First-principles data

- Ca2Zn6Si3 (#157), neutral zinc on the calcium site (ZnCa), 33-atom cell: DFT (LDA) (remark: doubtful: the cell's symmetry or starting geometry may have kept it from a lower structure) density of states within about 0.4 eV of the Fermi level 0.266 states/eV per atom
- In2Ga2N3As (#8), neutral fluorine interstitial (F_i), 32-atom cell: HSE12s density of states within about 0.4 eV of the Fermi level 0.057 states/eV per atom
- Ga2Al4N3As3 (#156), tellurium incorporated on the arsenic sublattice (TeAs) (next to 1 Al and 3 Ga), 1 in 9: DFT (r2SCAN) density of states within about 0.4 eV of the Fermi level 0.101 states/eV per atom
- Heusler ZrAu2In (#225), neutral oxygen interstitial (O_i), 32-atom cell: N12 density of states within about 0.4 eV of the Fermi level 0.411 states/eV per atom
- Y5Co2Pt (#69), nickel incorporated on the cobalt sublattice (NiCo), 1 in 8: DFT (r2SCAN) density of states within about 0.4 eV of the Fermi level 0.859 states/eV per atom
- TaCrN (#157): hybrid DFT (HSE06) density of states within about 0.4 eV of the Fermi level 0.417 states/eV per atom
- Ta6NbMo (Cmmm), W substituting for Mo, 1 in 4: r2SCAN+rVV10 density of states within about 0.4 eV of the Fermi level 1.195 states/eV per atom
- Rh3Co2Ru2Ti (#25): DFT (r2SCAN) density of states within about 0.4 eV of the Fermi level 0.916 states/eV per atom, spin polarisation near the Fermi level -14.58 %, largest spin moment on one atom 1.944 μB